According to rMS-RPBEl, a neutral Mn vacancy (6-fold site) in Mn3Al2B2 [Cmmm] (35-atom cell, from the pure elements) (remark: doubtful: it includes the strain energy of another functional's geometry) has a formation energy of 1.2 eV. According to r2SCAN meta-GGA, a freestanding sheet of TiCo2Se3 [P21/m] (thickness of 2 layers) has a work function of 5.0 eV. According to r2SCAN+D3(BJ), B(C) (4-fold site) in Zr2Al2Si2C5 [R-3m] (1 out of 15) has a density of states within about 0.4 eV of the Fermi level of 0.108 states/eV per atom. According to r2SCAN meta-GGA, TiS [I41md] has a calculated band gap of 0.0 eV. According to DFT (PBEsol), Sb substituting for As (site 2 of 3) in Ca2TiNi3As4 [C222] (1 in 12) has a substitution energy of 0.8 eV. According to TM, a (100)-oriented MoPd8 surface [I4/mmm] (8.2 Å slab) (remark: doubtful: it includes the strain energy of another functional's geometry) has a surface energy of 2.3 J/m2. According to r2SCAN meta-GGA, a (001)-oriented FeCo2Al8 surface [Immm] (10.6 Å slab) (remark: not the ground state; doubtful: it includes the strain energy of another functional's geometry) has a surface energy of 1.9 J/m2. At the HSE06 hybrid DFT level, the (100) surface of Mg2SnSiAs4 [I-4] (6.0 Å film) shows a surface energy of 0.6 J/m2.